First-principles data

DFT-LDA gives ordered AlP0.25As0.5Sb0.25 (R3m) (+3% [0001] uniaxial strain) a volume of 23.8 Å³/atom.
hybrid DFT (HSE06) predicts that Fe5Li (P4/mmm) has a magnetic moment of 2.46 μB/atom.
hybrid DFT (HSE06) gives ordered Ga0.25In0.75As (P2/m) (at p = 6 GPa) a density of states within about 0.2 eV of the Fermi level of 0.259 states/eV per atom.
PBEsol+SOC gives SrOsIrSe6 (P312) a density of states within about 0.2 eV of the Fermi level of 0.600 states/eV per atom.